Calculated properties

| formula | symmetry | system | method | remark | result |
|---|---|---|---|---|---|
| AlNaSi | - | film, in (100) orientation,, about 8 Å thick, with Sn for the outermost Al | r²SCAN+D3(BJ) | doubtful | density of states within about 0.2 eV of the Fermi level 0.150 states/eV per atom |
| B33 TiNi | No. 63 | - | GGA-PBEsol | - | density of states within about 0.2 eV of the Fermi level 0.645 states/eV per atom |
| MoW | No. 65 | - | LDA | - | density of states within about 0.2 eV of the Fermi level 0.578 states/eV per atom |
| PtZrSi$_2$ | No. 31 | - | BLYP | - | density of states within about 0.2 eV of the Fermi level 0.277 states/eV per atom |
| TaMo2 | Fmmm | (100) surface, 4.8 Å film | r²SCAN | - | density of states within about 0.2 eV of the Fermi level 1.362 states/eV per atom |
| NbZr | No. 11 | (001) slab, 11.3 Å film | GGA-PBE | - | density of states within about 0.2 eV of the Fermi level 1.326 states/eV per atom |
| NbTi$_2$N$_3$ | No. 71 | (001) slab, 4.6 Å film | GGA-PBE | - | density of states within about 0.2 eV of the Fermi level 0.642 states/eV per atom |
| L12 Cu3Au | Pm-3m | (111) surface, 8.6 Å film | GGA-PBEsol | doubtful: the k-mesh, or the interpolation on it, may be too coarse | density of states within about 0.2 eV of the Fermi level 0.200 states/eV per atom |
| TaHfC$_2$ | No. 166 | (10$\bar{1}$0) slab, 4.6 Å film | GGA-PBE | - | density of states within about 0.2 eV of the Fermi level 0.585 states/eV per atom |
| CrB-type YbSi | No. 63 | (001) slab, 15.3 Å film | GGA-PBEsol | - | density of states within about 0.2 eV of the Fermi level 0.265 states/eV per atom |
| LaCuSb2 | P4/nmm | - | PBE+D3 | - | density of states within about 0.2 eV of the Fermi level 0.307 states/eV per atom |
| Ni3In2Bi2 | C2/m | (001) surface, 5.2 Å film | BLYP | doubtful | density of states within about 0.2 eV of the Fermi level 0.931 states/eV per atom |
| ThCr2Si2-type Pd$_2$BaAs$_2$ | - | (100) slab, 4.5 Å film | GGA-PBEsol | - | density of states within about 0.2 eV of the Fermi level 0.520 states/eV per atom |
| B1 columbium carbide | - | - | WC | - | density of states within about 0.2 eV of the Fermi level 0.359 states/eV per atom; mean Fermi velocity 8.231 10⁵ m/s |
| WMoGe2Si2 | C2/m | - | WC | - | density of states within about 0.2 eV of the Fermi level 0.138 states/eV per atom |
| MoTaN | No. 129 | (100) slab, 6.2 Å film | r²SCAN | - | density of states within about 0.2 eV of the Fermi level 0.643 states/eV per atom |
| L11 CuNi | - | - | optB88-vdW | doubtful | density of states within about 0.2 eV of the Fermi level 0.832 states/eV per atom |
| PtCuO2 | Pmna | - | GGA-PBEsol | - | density of states within about 0.2 eV of the Fermi level 0.547 states/eV per atom |
| cobalt metal (Co) | No. 225 | (111) slab, 6.0 Å film | PW91 | - | density of states within about 0.2 eV of the Fermi level 1.252 states/eV per atom; spin polarisation near the Fermi level -76.91 %; largest spin moment on one atom 1.770 μB |
| NbBSi$_2$ | No. 160 | (11$\bar{2}$0) slab, 6.2 Å film | GGA-PBE | - | density of states within about 0.2 eV of the Fermi level 0.279 states/eV per atom |
| IrLaSi$_3$ | No. 107 | (100) slab, 4.3 Å film | PBEsol+SOC | - | density of states within about 0.2 eV of the Fermi level 0.658 states/eV per atom |
| purple gold (AuAl$_2$) | - | - | LDA | - | density of states within about 0.2 eV of the Fermi level 0.301 states/eV per atom; mean Fermi velocity 11.00 10⁵ m/s |
| Al$_4$Ni$_3$ | No. 12 | (001) slab, 9.1 Å film | vdW-DF-cx | - | density of states within about 0.2 eV of the Fermi level 0.531 states/eV per atom |
| Sn$_3$Ba | No. 194 | (0001) slab, 10.8 Å film | GGA-PBEsol | doubtful | density of states within about 0.2 eV of the Fermi level 0.337 states/eV per atom |
| Ti$_2$ZrHfN$_4$ | No. 139 | (100) slab, 4.4 Å film | GGA-PBE | - | density of states within about 0.2 eV of the Fermi level 0.441 states/eV per atom |
| Zn$_2$NiPt | No. 47 | (110) slab, 4.3 Å film | GGA-PBEsol | doubtful | density of states within about 0.2 eV of the Fermi level 0.443 states/eV per atom |
| elemental ruthenium (Ru) | - | (10$\bar{1}$0) slab, 11.6 Å film | GGA-PBEsol | - | density of states within about 0.2 eV of the Fermi level 1.153 states/eV per atom |
| palladium diarsenide (PdAs$_2$) | No. 205 | (001) slab, 9.0 Å film | GGA-PBEsol | - | density of states within about 0.2 eV of the Fermi level 0.462 states/eV per atom |
| bcc elemental potassium | - | - | GGA-PBE | - | density of states within about 0.2 eV of the Fermi level 0.751 states/eV per atom; mean Fermi velocity 8.257 10⁵ m/s |
| CoNiSi2 | - | (110) film, about 9 Å thick ({110} on the underlying tetragonal axes) | GGA-PBE | - | density of states within about 0.2 eV of the Fermi level 0.569 states/eV per atom |
| MoSnS$_4$ | No. 59 | two-dimensional (2D) nanosheet, 2 layers | r²SCAN+rVV10 | - | density of states within about 0.2 eV of the Fermi level 0.320 states/eV per atom |
| zirconium monosulfide (ZrS) | No. 194 | (10$\bar{1}$0) slab, 8.7 Å film | r²SCAN+SOC | - | density of states within about 0.2 eV of the Fermi level 0.765 states/eV per atom |